* TaVCo2 in P21/m: PBEsol formation energy from the elements -0.18 eV/atom
* Hf2WAl2Ga in C2/m: PET-MAD-S 1.6 (machine-learned potential) mean atomic volume 17.0 A^3/atom
* Ga4Al3Sb2As5 in Imm2: r2SCAN formation energy from the elements -0.43 eV/atom
* ordered MgSb0.5P1.5 in Cmc21: PET-OMat-S+D3(BJ) (machine-learned potential) shear modulus (VRH average) 22.27 GPa, Hill Young's modulus EH 59.17 GPa, Hill-averaged Poisson ratio 0.329, longitudinal sound speed in the polycrystalline material 5.414 km/s, transverse acoustic velocity vT in polycrystalline form 2.735 km/s, Debye characteristic temperature from elastic data 314.4 K